Calculated properties

| compound | space group | case | theory | remark | result |
|---|---|---|---|---|---|
| MgO | Fm-3m, no. 225 | vacancy–titanium complex (V_{Mg}–Ti_{Mg}), charge 0, atom: Ti with 6 O at 1.89 to 2.12 Å, part of the defect | HSE06 ΔSCF on r2SCAN geometries | such values missed their lab check, which had only other elements | Ti 2p BE shift referenced to the titanium-on-magnesium defect with charge +2 -1.01 eV |
| TiN(111)–Hf0.5Zr0.5O2–TiN(111) sandwich structure with Hf0.5Zr0.5O2 in the orthorhombic phase | - | Ti atom (bonded to 2 O at 1.97 to 2.16 Å, 2 N at 1.99 to 2.05 Å and 1 F at 2.22 Å; bonded to the added F; in the electrode's outer plane that the polarization points towards) at F on O's site (1.1 Å outside the electrode's outer plane that the polarization points towards) in a stack | r2SCAN ΔSCF | atoms' shifts narrowly missed their lab check; one small model of the interface; includes a wider rearrangement of the stack; atoms move off their sites; the stack's own moments are left out | Ti 2p core-level shift (CLS) referenced to the same atom in the defect-free cell -0.39 eV |
| bixbyite In2O3 | - | vacancy–titanium complex (V_{In}–Ti_{In}), charge -2, on the In site with 6 O at 2.18 Å and the In site with 6 O at 2.13 to 2.23 Å, atom: Ti with 6 O at 1.82 to 2.23 Å, part of the defect | r2SCAN ΔSCF | such values missed their lab check, which had only other elements | Ti 2p BE shift referenced to the titanium-on-indium defect with charge +1 -1.30 eV; Ti 2p BE shift due to initial-state effects, relative to the Ti-on-In defect at q = +1 -1.43 eV; final-state component of the Ti 2p CLS (vs. Ti_In with q = +1) 0.13 eV |
| TiN(001)/m-ZrO2(010)/TiN(001) stack with 5.5 extra O atoms per nm² | - | Ti atom (bonded to 3 O at 1.91 to 2.14 Å and 4 N at 2.07 to 2.58 Å; bonded to the added O; 0.4 Å outside the electrode's outer plane) at O on N's site (in the electrode's outer plane) in a stack | LAK ΔSCF on r2SCAN geometries | atoms' shifts narrowly missed their lab check; one small model of the interface | Ti 2p core-level shift (CLS) referenced to the same atom in the defect-free cell 0.01 eV |